{"formula": "amorphous 5:1:6 indium-gallium-zinc oxide", "case": "O atom (bonded to 2 In and 2 Zn at 2.00 to 2.21 Å), sample 3, generated by quenching, no defect introduced", "xc": "r2SCAN", "remark": "such values missed their lab check; a learned potential made the glass", "quadrupole coupling C_Q of ¹⁷O [MHz]": 3.27, "field-gradient asymmetry η": 0.41}
{"formula": "CsCl-type NiAl(110) / N (12.1 atoms/nm²) / CsCl-type NiAl(110) stack", "case": "from bottom to top, no twist between close-packed directions", "xc": "r2SCAN", "remark": "this method missed its lab check; an idealized interface; the parted faces rebuild; it has moments that may be an artifact; a lower structure may exist", "work of separation (at the weakest cut) [J/m²]": 2.40}
{"formula": "molybdenum", "sg": "Im-3m", "case": "nickel on the molybdenum sublattice at the γus configuration for (112) slip by 1/2[11-1]", "xc": "PBEsol on r2SCAN geometries", "remark": "not checked against measurements", "segregation energy (on the site nearest the fault plane, negative if bound) [eV]": -0.897}
{"formula": "P42/nmc-phase Hf0.5Zr0.5O2 whose cation sites are 9.38% Zn and whose O sites are 4.69% vacant, the vacancies compensating the dopant", "case": "no applied stress, one SQS realization with cell contents Zr15Hf14Zn3O61", "xc": "r2SCAN+rVV10", "remark": "the tetragonal cell is distorted, and is tetragonal only on average", "density [g/cm³]": 7.898, "effective polar phonon frequency [cm-1]": 281}
{"formula": "clean Ge(100) surface in the p(2×2) buckled-dimer reconstruction", "case": "etch step (*Ge)2(*GeCl)GeCl → (*Ge)2GeCl2 + *Ge (Cl moving from its neighbour; once the site has reacted with 1 Cl2), 1.28 nm² supercell", "xc": "r2SCAN+rVV10", "remark": "other bonds change too; the product isn't quite the equation's", "zero-point correction to the reaction energy [eV]": -0.01}
{"formula": "amorphous 3:1:2 indium-gallium-zinc oxide", "case": "O atom (bonded to 4 In at 2.11 to 2.36 Å), sample 6, generated by quenching, no defect introduced", "xc": "HSE06 on r2SCAN geometries", "remark": "such values missed their lab check; a learned potential made the glass", "quadrupole coupling C_Q of ¹⁷O [MHz]": 1.49}
{"formula": "Si-H scission by F⁻(aq) (SiGe model cluster: Si(GeH3)2(OH)-H)", "case": "with 3 extra explicit water molecules and 1 M etchant, via an associative route", "xc": "ωB97M-V/SMD//B3LYP-D4", "remark": "this method missed its lab check; the change with temperature is unreliable; rough, as its top isn't a saddle", "Gibbs energy barrier at 80 °C (largest rise from the reactants or any minimum reached first) [kJ/mol]": 99.6, "log10 of the Eyring rate per bond in s⁻¹ (80 °C, 1 mol/L of etchant)": -1.9}
{"formula": "P42/nmc-phase HfO2 whose cation sites are 6.25% Gd and whose O sites are 1.56% vacant, the vacancies compensating the dopant", "case": "epitaxially strained to the (111) plane of the polar phase at +2% biaxial strain, in its own lowest-energy orientation, single Hf30Gd2O63 SQS", "xc": "PBEsol", "remark": "not checked against measurements; the tetragonal cell is distorted, and is tetragonal only on average", "shortest edge of the pseudocubic cell [Å]": 5.096, "middle edge of the pseudocubic cell [Å]": 5.107, "longest edge of the pseudocubic cell [Å]": 5.200}
{"formula": "a free-standing (010) film of 6 cation layers cut from monoclinic (P21/c) HfO2", "case": "with 1 × (O replaced by NH) on each face per 26 Å² cell", "xc": "r2SCAN+rVV10", "remark": "not checked against measurements; sensitive to the arrangement of H; the k-mesh can miss a band edge", "electron affinity (from the bulk band edge, mean of both faces) [eV]": 2.54}
{"formula": "O⁻ + ReO2H⁺ ion-pair channel of gas-phase ReO3H under electron impact", "xc": "r2SCAN-D4//ωB97X-D3(BJ)", "remark": "not checked against measurements", "thermochemical threshold energy at 0 K [eV]": 14.76}
{"formula": "the aqueous cleavage of the B-O bond of B(OH)2-OSi(OH)3 (a cluster model of borosilicate glass) by acid hydrolysis with H3O⁺", "case": "3 further explicit waters, etchant at 1 mol/L, associative path", "xc": "PBE0-D3(BJ)/SMD//B3LYP-D4", "remark": "this method missed its lab check; in ωB97M-V/SMD it lies below a neighboring minimum, so is no barrier from that side; probably too high, as the hydronium must stay beside the bond", "Gibbs energy of the second transition state relative to the separated reactants (H transfer, 25 °C) [kJ/mol]": 59.2}
{"formula": "α-aluminum(III) oxide", "case": "platinum interstitial defect, ground-state configuration in each charge state", "xc": "r2SCAN", "remark": "not checked against measurements", "relaxation volume (charge +2, Fermi level at the valence band top) [Å³]": 21.4, "relaxation volume (charge +2, Fermi level at the conduction band bottom) [Å³]": 37.4, "slope of the formation energy with tensile biaxial strain in the (001) plane (charge +2, Fermi level at the valence band top) [meV/%]": -265, "slope of the formation energy with tensile strain under uniaxial stress along [100] (charge +2, Fermi level at the valence band top, minimum over orientations) [meV/%]": -152, "slope of the formation energy with tensile strain under uniaxial stress along [100] (charge +2, Fermi level at the valence band top, maximum over orientations) [meV/%]": -52}